Computed values

EI fragmentation OsI + e⁻ → I⁺ + Os + 2e⁻ in the gas phase by PBE0-D3(BJ)//ωB97X-D3(BJ) (remark: not checked against measurements; includes a large, rough spin-orbit shift) => thermodynamic threshold energy at 0 K 12.94 eV
4-formula-unit perovskite SrTiO3 cell containing 2 La in place of Sr and 1 vacant Sr site, lowest arrangement found, stress-free, space group Amm2, pseudocubic axes a ≤ b ≤ c, single domain at 0 K and fixed strain by r2SCAN+rVV10 with its own Born charges and ε∞ (remark: this method missed its lab check; a very soft mode makes the permittivity uncertain along one axis; the cell is polar, so this may be a frozen ferroelectric's response; omits the quantum motion that keeps real SrTiO3 non-polar) => static dielectric constant ε0 in the a direction 355, total (electronic + ionic) dielectric constant along b 113, static permittivity εc 134
PtSbSe (space group P2_13), after r2SCAN structural relaxation by LAK + Boltzmann transport with a constant relaxation time (remark: the same calculation in r2SCAN missed its lab check on Hall coefficients for a constant mean free path; the mean Hall coefficient's sign depends on the scattering that is assumed) => 295 K ordinary Hall coeff. (low field, − for electrons, + for holes) -7.31 ×10⁻¹⁰ m³/C
α-cristobalite SiO2(101) with 2.4 OSiMe3 and 2.4 OH per nm², N atom (in N2O; bonded to N and O) of reacted N2O (turned into CH3N2O (with CH3 from the slab, on Si)), coverage 0.61 per nm² by r2SCAN ΔSCF on r2SCAN+rVV10 geometries (remark: not checked against measurements; one of several forms of this termination; other products may be lower) => core-level N 1s binding-energy shift (relative to N bonded to N and O in gaseous N2O) -5.77 eV, initial-state part of the N 1s shift (relative to N bonded to N and O in gaseous N2O) -3.34 eV, final-state (screening) part of the N 1s shift (relative to N bonded to N and O in gaseous N2O) -2.43 eV
Si(100)-(2×1), with one H on each dimer atom, Ni atom (in C10H10Ni; bonded to 8 C) of reacted NiCp2 (inserted into a surface Si-Si bond), coverage 0.85 per nm² by r2SCAN+rVV10 (remark: other products may be lower) => smallest bonded Ni–C distance 1.89 angstrom, d_max(Ni–C) 2.14 angstrom, perpendicular height above the outermost heavy atom of the adsorbate-free substrate 4.2 angstrom
amorphous gallium zinc oxide with an atomic Ga:Zn ratio of 1:2, O atom (bonded to 1 Ga and 3 Zn; 3.39 Å from the defect) at an O vacancy (charge +2; the missing O was bonded to 4 Zn; nearest metals Zn at 2.2 Å, Zn at 2.6 Å, Zn at 3.0 Å, Ga at 3.1 Å and Zn at 3.2 Å) by HSE06 on r2SCAN geometries (remark: such values missed their lab check; a learned potential made the glass) => ¹⁷O quadrupolar coupling constant C_Q -1.55 MHz
reaction Ru(dmbd)(CO)3(g) + 3 HCHO(g) → Ru(s) + CH3CCH(g) + 3 C2H4(g) + 3 CO2(g), dmbd: 2,3-dimethylbutadiene by ωB97M(2) with measured sublimation enthalpies (remark: the same calculation in ωB97M-V missed its lab check) => change in enthalpy on reaction, ΔH, at 298 K 0.03 eV
IrAl (space group Pm-3m), isolated 1.48 nm thick (110) slab, 7-monolayer film, J ∥ [1-10], 300 K by r²SCAN (remark: not checked against measurements) => Sharvin conductance per width GSh/W at a Fermi-level offset of -0.2 eV 6.81 G₀/nm, Sharvin conductance per width GSh/W at a Fermi-level offset of -0.1 eV 6.75 G₀/nm, Sharvin conductance per width GSh/W at a Fermi-level offset of +0.1 eV 6.52 G₀/nm, Sharvin conductance per width GSh/W at a Fermi-level offset of +0.2 eV 6.24 G₀/nm
amorphous 4:1:1 indium-gallium-zinc oxide, Ga atom (bonded to 5 O; to 6 O without the defect; 3.56 Å from the defect) at interstitial H (charge -1; as H on metal; nearest metals In at 1.8 Å, In at 2.5 Å, In at 2.9 Å, Zn at 3.3 Å and Zn at 3.5 Å) by r²SCAN (remark: not checked against measurements; a learned potential made the glass; usually not the lowest form at this charge; includes a lasting rearrangement of the glass; without the cell's charged background, about 0.2 eV higher per unit of positive charge; with the core hole its sign may differ) => initial-state Ga 1s core-level binding energy shift relative to the Ga average in the defect-free film -0.03 eV, initial-state contribution to the Ga 1s binding energy shift, referenced to the same atom with no defect present 0.11 eV
ZnF2* → ZnF* + F* on Rh(111) by harmonic transition-state theory on optB88-vdW//rev-vdW-DF2 (remark: the same calculation in rev-vdW-DF2 missed its lab check on barriers) => log10 kf(200 °C) in s⁻¹ 11.2, log10 kf(300 °C) in s⁻¹ 11.5, log10 kf(400 °C) in s⁻¹ 11.7, 300 °C reverse rate constant per site at unit coverages, log10(k/s⁻¹) 11.2, log10 γ at 300 °C, γ = reaction probability per gas-surface collision 0.0
gas-phase ion-pair formation e⁻ + MoO2Cl2(py) → MoO2Cl(py)⁺ + Cl⁻ + e⁻, py: pyridine by PBE0-D3(BJ)//ωB97X-D3(BJ) (remark: not checked against measurements) => thermodynamic threshold energy at 0 K 6.62 eV
reaction Ti(Cp)* → Ti* + (Cp)* on Si-terminated C54-TiSi2(111) by harmonic transition-state theory on r2SCAN+rVV10//rev-vdW-DF2 (remark: the same calculation in rev-vdW-DF2 missed its lab check on barriers; the surface itself rearranges) => 300 °C reverse rate constant per site at unit coverages, log10(k/s⁻¹) 10.4